Simulation summary

Task: estimate the r²SCAN result for ordered Sr1.5Ca1.5Zn2 in No. 38.
Answer: formation energy from the elements -0.16 eV atom⁻¹

Task: estimate the r²SCAN result for Ca5InSi2 in No. 140.
Answer: formation energy from the elements -0.56 eV atom⁻¹

Q: What does r2SCAN+rVV10 give for C2H14N2O6P2 in No. 14?
A: The formation energy from the elements is -0.91 eV atom⁻¹.

Q: What does r²SCAN give for Zr in No. 166?
A: The formation energy from the elements is 0.04 eV atom⁻¹.

Task: estimate the r²SCAN result for Si2Te2Zr5 in No. 64.
Answer: formation energy from the elements -0.98 eV atom⁻¹

Q: What does r²SCAN give for Al2Cu3Hf2Ni in No. 156?
A: The formation energy from the elements is -0.44 eV atom⁻¹.

Q: What does r²SCAN give for Gd2ZnPo2O6(SO4)2 in P-1?
A: The formation energy from the elements is -2.02 eV atom⁻¹.

Task: estimate the r²SCAN result for Al3C3Nb4Y2 in No. 15.
Answer: formation energy from the elements -0.65 eV atom⁻¹

Q: What does r²SCAN give for Cr2GaS8V2 in No. 44?
A: The formation energy from the elements is -1.05 eV atom⁻¹.

Task: estimate the r²SCAN result for RbKV2O6 in C2/c.
Answer: formation energy from the elements -2.53 eV atom⁻¹

Task: estimate the r²SCAN result for Ni2RhZn in No. 139.
Answer: formation energy from the elements -0.13 eV atom⁻¹

Q: What does r²SCAN give for Li2N4NdRe in No. 31?
A: The formation energy from the elements is -0.93 eV atom⁻¹.

Q: What does r²SCAN give for In12La3Sc in No. 123?
A: The formation energy from the elements is -0.54 eV atom⁻¹.

Q: What does r2SCAN+U give for GaLi2O4V in No. 2?
A: The formation energy from the elements is -2.35 eV atom⁻¹.

Task: estimate the r²SCAN result for FeSbSc4 in No. 15.
Answer: formation energy from the elements -0.41 eV atom⁻¹

Task: estimate the r2SCAN+rVV10 result for C10H12N4O5 in No. 2.
Answer: formation energy from the elements -0.43 eV atom⁻¹